r²SCAN+rVV10 predicts that polar Pca2₁ Hf0.5Zr0.5O2 containing Fe on 12.5% of cation sites together with compensating O-site vacancies on 3.12% of O sites (cell and ions relaxed to zero stress, single Hf14Zr14Fe4O62 SQS cell, single-domain state, 1 along the long axis, 3 along P measured from the fluorite phase) (remark: not checked against measurements) has a 33 component of the piezoelectric strain tensor d of -2.1 pm/V, a 31 component of the piezoelectric strain tensor d of -4.0 pm/V, a 32 component of the piezoelectric strain tensor d of -2.4 pm/V, a 15 component of the piezoelectric strain tensor d of -3.2 pm/V, a 24 component of the piezoelectric strain tensor d of 5.7 pm/V and an effective d33,f of a film clamped by its substrate, along c of -3.80 pm/V.
DFT (r2SCAN) predicts that Cl on O's site in amorphous In-Zn oxide (In:Zn = 5:1) (at an O site originally bonded to Zn at 2.04 Å, In at 2.27 Å, In at 2.32 Å, In at 2.43 Å, In at 2.53 Å, Fermi level at the conduction band minimum, against ½Cl2 and ½O2) (remark: a learned potential made the glass; not checked against measurements; one site in one model; in a larger cell the conduction band may take its electrons) has an E_f (q = -1) of 3.50 eV.
RPBE//rev-vdW-DF2 gives Ir(CH2CHCH2)2_ads on iridium (211) (remark: the same calculation in rev-vdW-DF2 missed its lab check) a formation energy (reference species: Ir(s), CH4(g), H2(g)) of 5.30 eV.
ωB97M-V//ωB97X-D3(BJ) gives the gas-phase proton-transfer reaction SiH3N(CH3)2 + HI → SiH2IN(CH3)2 + H2 a ΔH_rxn at 298 K of -85.6 kJ/mol, a free enthalpy of reaction Δ_rG at 100 °C and 1 bar of -73.2 kJ/mol, a free enthalpy of reaction Δ_rG at 200 °C and 1 bar of -69.8 kJ/mol, a free enthalpy of reaction Δ_rG at 300 °C and 1 bar of -66.5 kJ/mol and a free enthalpy of reaction Δ_rG at 400 °C and 1 bar of -63.3 kJ/mol.
DFT (r2SCAN) gives bismuth-doped silicon (Fd-3m) with a substitutional dopant concentration of 7.7×10²⁰ cm⁻³ (1.56 at.%) (non-SOC calculation, ordered array of neutral impurities, host at its undoped r2SCAN lattice constants) (remark: not checked against measurements) a shift of the valence band maximum on doping, referenced to the host atomic cores of -0.025 eV, a Bloch spectral weight of the VB edge of 98 %, a bismuth character of the valence band edge of 3.3 %, a shift of the conduction band minimum on doping, referenced to the host atomic cores of -0.083 eV, a band-unfolding weight of the CBM state of 90 % and a Bi share of the CB edge of 5.5 %.
DFT (r2SCAN) gives a Ga atom (neighbours O at 1.83, 1.83 and 1.88 Å; H at 1.59 Å; nearest metal Zn at 3.06 Å; 1.59 Å from the defect) at an O vacancy holding two H (charge 0; as two H on metals; the missing O was bonded to 2 Ga and 2 Zn; nearest metals Ga at 1.8 Å, Zn at 2.1 Å, Ga at 2.7 Å, Zn at 2.7 Å and Zn at 3.6 Å) in underdense amorphous InGaZnO4 of density 5.24 g/cm³ (remark: not checked against measurements; a learned potential made the glass; includes a lasting rearrangement of the glass; with the core hole its sign may differ) a Ga 1s binding energy shift in the initial-state approximation, relative to the Ga mean in the pristine film of 0.08 eV and a Ga 1s BE shift (initial state only, same atom, defective minus pristine) of 0.09 eV.
r²SCAN with semicore states predicts that an O atom (bonded to 2 In and 2 Ga at 1.84 to 2.51 Å) in amorphous mixed oxide of indium, gallium and zinc in the atomic proportions 3:1:1 (sample 4, generated by quenching, no defect introduced) (remark: such values missed their lab check; a learned potential made the glass) has a ¹⁷O quadrupole coupling C_Q (eQV_zz/h) of 3.13 MHz.
ωB97X-D3(BJ) gives gaseous Ag(PH3)⁺ (singlet, cation of: (phosphine)silver) a zero point energy (ZPE) of 0.745 eV, a smallest harmonic wavenumber of 272 1/cm and a highest ν_harm of 2559 1/cm.
DD-RSH-CAM gives C on As's site in zinc-blende AlAs (F-43m) a shortest C–Al separation, defect charge -1 of 2.03 Å and a C dopant offset from the lattice site at q = -1 of 0.01 Å.
hybrid DFT (HSE06) gives F on O's site in amorphous In-Ga oxide (In:Ga = 1:5) (at an O site originally bonded to Ga at 1.84 Å, Ga at 1.87 Å, In at 2.09 Å, Fermi level at the conduction band minimum, against ½F2 and ½O2) (remark: a learned potential made the glass; not checked against measurements; one site in one model; includes a lasting rearrangement of the glass) an E_f (q = +1) of -0.32 eV.
a mean-field microkinetic model on RPBE//rev-vdW-DF2 (worse than guessing on published processes) gives the thermal ALD cycle CoCl2 / purge / NH3 / purge for Co on Co(0001) (doses: 10 Pa for 2 s then 100 Pa for 10 s, with 5 s purges) (remark: this model missed its lab check; depends on steps whose barriers are unknown; growth may be false or begin too cold, as the functionals may put it too far downhill; no growth of Co; that may be false, as this functional puts deposition too far uphill) a net Co gain per ALD cycle at a substrate temperature of 100 °C of 0.00 atoms/nm², a net Co gain per ALD cycle at a substrate temperature of 200 °C of 0.00 atoms/nm², a net Co gain per ALD cycle at a substrate temperature of 300 °C of 0.00 atoms/nm² and a net Co gain per ALD cycle at a substrate temperature of 400 °C of 0.00 atoms/nm².
hybrid DFT (HSE06) predicts that the (O_N + P_Si) complex in beta-Si3N4 (P63/m) (charge -1, spin 1/2, on the N site with 3 Si at a mean 1.73 Å, about C1 symmetry, nucleus: Si with 4 N at 1.73 to 1.76 Å, 2.99 Å from the atom with the most spin) (remark: this charge is never the stable one) has a net unpaired spin inside the atomic Voronoi polyhedron of 0.008 electrons, an integrated s spin density inside the atomic PAW sphere of 0.004 electrons, a local p-channel spin population (PAW-sphere projection) of 0.003 electrons and a d-projected spin magnetization within the atom's PAW sphere of 0.001 electrons.
HSE06 on r²SCAN geometries predicts that an O atom (neighbours In at 2.06 Å (which has 6 O), In at 2.08 Å (5 O), In at 2.09 Å (5 O), In at 2.46 Å (6 O); 3.97 Å from the defect) at interstitial H (charge -1; as H on metal; nearest metals In at 1.8 Å, In at 2.1 Å, Zn at 2.3 Å, In at 3.2 Å and In at 3.3 Å) in amorphous mixed oxide of indium, gallium and zinc in the atomic proportions 5:1:3 (remark: such values missed their lab check; a learned potential made the glass; usually not the lowest form at this charge; includes a lasting rearrangement of the glass) has a ¹⁷O quadrupole coupling C_Q (eQV_zz/h) of 3.79 MHz and an electric field gradient asymmetry parameter of 0.30.
r²SCAN+rVV10 predicts that the added Mo atom (originally bonded to 4 Mo) carrying 2 CO on Mo(110) + adatom (1.75 nm^2 surface supercell) (remark: a state may be metastable) has a Bader net atomic charge (NAC) of Mo of 0.74 e, a total Bader charge on the ligands of -2.54 e, an outward displacement of the Mo atom of 0.19 Å, a shortest Mo–surface bond length of 2.33 Å and a number of surface bonds retained by the Mo atom of 4.
transition-state theory on HSE06-D3(BJ)//r²SCAN+rVV10 predicts that MoO2Cl2 adsorbed on a full inhibitor layer of (dimethylamino)trimethylsilane (bound by SiMe3(NMe2) → SiC3H9* + C2H6N*; 0.8 per nm²) on unpassivated a-HfO2 slab without adsorbates (simulation cell cross-section 1.19 nm²) (remark: not checked against measurements; one patch of a glass that a learned potential made; with estimated vibrations) has an activation energy for molecular desorption from the Arrhenius equation at 400 °C of 1.63 eV, a log10 of the first-order rate constant for molecular desorption in s⁻¹ at 250 °C of 1.3, a log10 of the first-order rate constant for molecular desorption in s⁻¹ at 400 °C of 4.8 and a log10 of the first-order rate constant for molecular desorption in s⁻¹ at 550 °C of 7.0.
DFT (LDA) predicts that tetragonal (P42/nmc) ZrO2 (clamped to the polar phase's (111) plane at -2% biaxial strain, in its own lowest orientation) (remark: not checked against measurements) has a tr(ε_∞)/3 of 5.60.
LAK on r²SCAN geometries predicts that an O atom (bonded to 3 In and 1 Ga at 1.96 to 2.39 Å) in amorphous In-Ga oxide (In:Ga = 2:1) (defect-free, quenched sample 1) (remark: such values missed their lab check; a learned potential made the glass) has a ¹⁷O quadrupole coupling C_Q (eQV_zz/h) of 3.81 MHz.
optB88-vdW//r²SCAN+rVV10 predicts that B2H6 adsorbed on Si(110), with one H on each top Si atom (1.25 nm² cell) (remark: not checked against measurements) has a molecular adsorption energy (negative if bound) of -0.26 eV.
harmonic transition-state theory on RPBE//rev-vdW-DF2 gives the reaction H2O* + Cl* → HCl* + OH* on Ru/Si-terminated CsCl-type RuSi(110) a log10 of the forward rate constant in s⁻¹ at 200 °C, per site at unit coverages of 9.6, a log10 of the forward rate constant in s⁻¹ at 300 °C, per site at unit coverages of 10.3, a log10 of the forward rate constant in s⁻¹ at 400 °C, per site at unit coverages of 10.8 and a log10 k_b (s⁻¹ per site, unit coverages) at 300 °C of 13.1.
B2GP-PLYP-D3(BJ)//ωB97X-D3(BJ) predicts that the gas-phase ion-pair formation e⁻ + BCl(NEt2) → BCl⁻ + NEt2⁺ (rearranged) + e⁻ (remark: not checked against measurements) has a minimum energy thermochemically required for the reaction at 0 K of 8.89 eV.
PBE0-D3(BJ)//ωB97X-D3(BJ) predicts that the gas-phase electron-impact dissociative ionization e + CoBr(CO) → Co(CO)⁺ + Br + 2e (remark: not checked against measurements) has a minimum energy thermochemically required for the reaction at 0 K of 10.99 eV.
r²SCAN+rVV10 on rescaled rev-vdW-DF2 geometries predicts that the O_Co defect 4.1 Å beneath the Al/Co-terminated (110) surface of CoAl (O moves off-site on relaxation) (remark: the same calculation in rev-vdW-DF2 missed its lab check on pure metals; the slab may have a lower magnetic state) has an E_f(O_Co) referenced to H2O(g) − H2(g) and to FM bulk Co of 1.81 eV.
r²SCAN+rVV10 predicts that the etch step (*O)3SiF + HCl(g) → (*O)2SiClF + *OH (HCl breaking the Si-O back bond) on amorphous SiO2 with 1.4 free OH per nm² (at the Si that starts bonded to F at 1.58, O at 1.63, O at 1.63 and O at 1.65 Å, whose 1.65 Å bond breaks, 1.45 nm² cell) (remark: one patch of a glass that a learned potential made; one site of one small amorphous model; other bonds change too; the surface is metastable, as it has a lower form) has a zero-point energy correction to the barrier relative to the adsorbed reactant of 0.02 eV, a zero-point energy correction to the TS energy with respect to the isolated reactants of 0.08 eV and a ZPE correction to the reaction energy (separated reactants → product) of 0.13 eV.
ωB97M(2)//PBE0-D3(BJ) predicts that the gas-phase reaction ZnH(OtBu) → Zn + tBuOH (remark: not checked against measurements) has an enthalpy of reaction at 298 K of 33.5 kJ/mol.